Computed values

compound	symmetry	method	K0 [GPa]
orthorhombic Mn6LaGe6	Cmmm	r²SCAN	72
tetragonal Pt3NdB	P4mm	r²SCAN	186
orthorhombic Ni3Dy4Ge	Pmm2	r²SCAN	82
trigonal Ti2ZrO6	P-31m	r²SCAN	223
tetragonal AlGaNiO4	P4122	r²SCAN	221
orthorhombic NbHfB3	Cmcm	r²SCAN	265
ilmenite-type MnNiO3	-	r2SCAN+U	206
Y2Fe17C2	C2/m	r²SCAN	148